DFT results

Ti_i in amorphous Ta$_{40}$W$_{35}$Si$_{25}$, largest interstitial voids as initial sites, relaxed, arithmetic mean over sites by DFT-r2SCAN (remark: a learned potential made the glass) → QTAIM charge of Ti at the saddle point of the hop with the smallest migration barrier 0.98 e, V$_B$(Ti) at the TS of the lowest-E$_a$ hop 10.5 Å^3, magnetic moment of Ti at the saddle point of the jump with the lowest migration barrier 0 μ_B, distance from Ti to its nearest atom at the easiest hop's saddle 2.47 angstrom
Si(110) surface whose outermost atoms are each bonded to one terminal H, ordered monolayer of the alkene C12H7F17 (Si-H* + R-CH=CH2 → Si-CH2CH2R*, R = 1H,1H,2H,2H-perfluorodecyl), grafting density 3.19 molecules/nm², 2 per simulation cell by rev-vdW-DF2 (remark: this kind of calculation missed its lab check) → monolayer thickness (top atom of the uncoated surface to top atom of the molecules, excluding H) 13.9 angstrom
Ga7AlAs8 [F-43m], Ni on Ga's site, an ordered alloy, on the 4a site with 4 As neighbours at a mean 2.46 Å, with the pure elements as reservoirs by r2SCAN with HSE06 band edges (remark: not checked against measurements) → defect formation energy at mid-gap 1.51 eV, q minimizing the formation energy E$_f$(q) at E$_F$ = E$_g$/2 above the VBM -1 e
the gas-phase dissociative ionization e⁻ + Mn(OH)(hfac) → Mn(OH)⁺ + hfac + 2 e⁻, hfac: hexafluoroacetylacetonato by ωB97M-V//ωB97X-D3(BJ) (remark: not checked against measurements) → E$_{th}$ (thermochemical, 0 K) 12.09 eV